Simulation summary

| Crystal | Space group | Case | Functional | Remark | Result |
|---|---|---|---|---|---|
| wurtzite AlN | - | Li_Al, neutral, 2 unpaired electrons, 1e20 defects/cm³ | PBEsol (partly with r2SCAN force constants) + T-matrix and Boltzmann transport | the same calculation in r2SCAN missed its lab check; leaves out scattering by the defect's spin or reorientation; the change in the bonds probably reaches beyond the atoms calculated; rough, as its electronic state depends on the k-points; sensitive to a small gap between the defect's levels | phonon thermal conductivity normal to the c-axis at 300 K 130 W m⁻¹ K⁻¹; κph(300 K) along c 127 W m⁻¹ K⁻¹ |
| carbon-doped oxide (SiCOH) with one CH3 for every three Si (amorphous Si30C10O55H30 model) | - | reaction Si-CH3 + H2 → Si-H + CH4 of one molecule with one Si-CH3 bond, at one 1.83 Å bond picked for a low product, with the attacked Si bonded to 3 O and 1 C, and the leaving C to 3 H and 1 Si at angles of 110°, 111° and 112° to the bond | PBE0-D3(BJ) on r2SCAN+rVV10 geometries | the glass is a bond-switching model | theoretical gamma-point energy gap of the simulation cell before exposure to the molecule 8.00 eV; theoretical band gap Eg of the simulation cell (Γ point, pre-reactive complex) 8.02 eV; theoretical supercell bandgap at the Γ point in the transition state 6.28 eV; theoretical supercell band gap at Γ in the product state 8.10 eV |
| bond-switching model of amorphous SiO2 at normal density | - | one Ar atom, at one cell's bottleneck, in a ring of 7 Si and 7 O atoms, centred 2.22 Å from the nearest atom of the undisturbed glass, closest contact Ar to O 2.62 Å, at the transition state | r2SCAN+rVV10 | the glass is a bond-switching model | largest harmonic wavenumber of the guest species with the host immobilized 280 cm-1; harmonic vibrational frequency of the guest's 2nd highest mode with the glass atoms frozen 200 cm-1 |
| tetragonal HfSiO4 | I4_1/amd | V_Si-V_O, charge -1, spin 1/2, about C1 symmetry, nucleus: Hf with 8 O at 1.92 to 2.37 Å, 4.48 Å from the atom with the most spin | r2SCAN on HSE06 geometries | this charge is never the stable one; the isotropic part lacks core polarization | ¹⁷⁷Hf Fermi contact hyperfine interaction 9.00 MHz; ¹⁷⁷Hf dipolar HFC A_dip (A∥ = A_iso + 2A_dip) 0.98 MHz |
| one Y atom on a substrate-free 1H-NbS2 single layer with an isolated S vacancy in the upper atomic plane of S | - | where it lands from below | rev-vdW-DF2 | - | Bader charge of Y 1.74 e; Hirshfeld atomic spin moment, Y 0.00 μ_B; net spin moment 0 μ_B; minimum Y–S distance 2.46 angstrom; minimum Y–Nb distance 3.45 angstrom |
| amorphous mixed oxide of indium, gallium and zinc in the atomic proportions 5:1:3 | - | O atom (bonded to 3 In and 1 Zn; 2.98 Å from the defect) at an O vacancy holding two H (charge 0; as two H on metals; the missing O was bonded to 2 In and 1 Zn; nearest metals In at 2.1 Å, In at 2.1 Å, Zn at 2.2 Å, In at 3.2 Å and Zn at 3.2 Å) | r²SCAN | not checked against measurements; a learned potential made the glass; with the core hole its sign may differ | ΔEB(O 1s, initial state) with respect to the pristine-film O average 0.52 eV; O 1s BE shift (initial state only, same atom, defective minus pristine) -0.53 eV |
| dissociation of aqueous [Ta(C4H4O6)(OH)3(H2O)] into [Ta(C4H3O6)(OH)3]⁻, H⁺ and H2O | - | ligand, in any protonation state: L-tartrate | ωB97M-V/SMD//B3LYP-D4 with 12 explicit outer waters plus a DLPNO-CCSD(T) correction found without them | the same calculation in ωB97M-V/SMD missed its lab check; the method's mean absolute error on like measurements is 1.9 log units | acid ionization constant (pK_a) at 25 °C -0.1 |
| bare Mo(110) versus amorphous Si3N4 with 4.3 NH2 and 4.3 NH per nm² | - | initial uptake of MoCl5 after the inhibitor acetylacetone (enol) (100 Pa; a full layer wherever it stays), precursor at 10 Pa | transition-state theory on optB88-vdW//r2SCAN+rVV10 (no better than guessing on published processes) | r2SCAN+rVV10 missed its lab check on sticking probabilities; first steps on ideal surfaces, not a film's selectivity; one patch of a glass that a learned potential made; the limits are for a further step that takes 1 s or no time; the slab has a lower form; this approach missed its lab check on selectivity; uptake on Mo(110) is rough; uptake on Si3N4 may be too high | lower limit of log10 r_uptake(Mo(110)) − log10 r_uptake(Si3N4) at 250 °C 25.6; lower limit of log10 r_uptake(Mo(110)) − log10 r_uptake(Si3N4) at 400 °C 17.2; lower limit of log10 r_uptake(Mo(110)) − log10 r_uptake(Si3N4) at 550 °C 11.8; upper limit of log10(R_Mo(110)/R_Si3N4) for uptake at 250 °C 52.2; upper limit of log10(R_Mo(110)/R_Si3N4) for uptake at 400 °C 40.3; upper limit of log10(R_Mo(110)/R_Si3N4) for uptake at 550 °C 33.1 |
| gas-phase ion-pair formation e⁻ + TaCl2(OEt) → TaCl(OEt)⁺ + Cl⁻ + e⁻ | - | - | CCSD(T)//ωB97X-D3(BJ) | not checked against measurements; a ground state's spin is unsure | thermochemical onset at 0 K 8.39 eV |
| 3C-SiC (F-43m) with Ge on 3.7% of the Si sites (1.8×10²¹ cm⁻³) | - | periodic array of neutral dopants, at the undoped r2SCAN lattice, no spin-orbit coupling | TASK on r2SCAN geometries | not checked against measurements | doping-induced valence band edge shift (aligned at the host cores) 0.019 eV; spectral weight PKm(k) of the valence band edge state 98 %; VBM weight on Ge 1.8 %; doping-induced conduction band edge shift (aligned at the host cores) 0.027 eV; unfolded spectral weight of the conduction band minimum 99 %; projection of the CBM state onto Ge 3.0 % |
| a Si dangling bond (backed by two N and one O) with added OH near the interface of Si2N2O on Si(001) | - | 3.5 Å into the amorphous Si2N2O from interface 1 | HSE | one site in one model; the site was built around H, so may be tight; a lower structure may be missing; not checked against measurements | passivation reaction energy (negative if exothermic) exchanging atoms with O2 molecules and H2 molecules (Fermi level at mid-gap of Si) -5.11 eV; H2O passivation energy E_pass with 1/2 H2 evolved (EF = Ev + Eg/2 of Si, exothermic if negative) -2.50 eV |
| a-InGaZnO4 obtained at a quenching rate of 3 K ps⁻¹ | - | O atom (of a hydroxyl; neighbours In at 2.17 Å (which has 6 O), In at 2.18 Å (6 O), In at 2.37 Å (4 O); H at 0.990 Å; 0.99 Å from the defect) at interstitial H (charge -1; as a hydroxyl; nearest metals Zn at 2.2 Å, In at 2.6 Å, Ga at 2.6 Å, In at 2.7 Å and In at 2.8 Å) | HSE06 on r2SCAN geometries | such values missed their lab check; a learned potential made the glass; metals trap two of the electrons, and in HSE06 such forms are almost never as stable as charge +1; includes a lasting rearrangement of the glass | ¹⁷O NMR quadrupolar coupling parameter C_Q -5.09 MHz; quadrupolar asymmetry parameter ηQ 0.84 |
| gas-phase reaction WF3 → WF2 + F | - | - | rev-vdW-DF2//PBE0-D3(BJ) | spin-orbit coupling is treated only roughly; a ground state's spin is unsure | 298 K enthalpy of reaction 554.5 kJ/mol |
| tetragonal (P42/nmc) ZrO2 with Mg on 3.12% of the cation sites and compensating vacancies on 1.56% of the O sites | - | clamped to the polar phase's (001) plane at -1% biaxial strain, in its own lowest orientation, one quasi-random Zr31MgO63 cell | r2SCAN+rVV10 | not checked against measurements | shortest pseudocubic lattice parameter 5.008 angstrom; second-longest pseudocubic lattice parameter 5.096 angstrom; longest pseudocubic lattice constant 5.209 angstrom |
| F/4H-SiC(0001) at a coverage of one F on every surface Si site | - | etch step (*C)3SiF + H(g) → Si-H-C, with the radical bridging the two atoms whose bond has parted (H• breaking the Si-C back bond, from the C side), 0.98 nm² cell | RPBE//r2SCAN+rVV10 | not checked against measurements; on the hexagonally stacked one of this polytype's two terraces | product energy relative to the separated reactants 1.13 eV |
| gas-phase dissociative ionization e⁻ + ZnCl(OEt) → Zn(OEt)⁺ + Cl + 2 e⁻ | - | - | PBE0-D3(BJ)//ωB97X-D3(BJ) | not checked against measurements | thermochemical onset at 0 K 12.58 eV |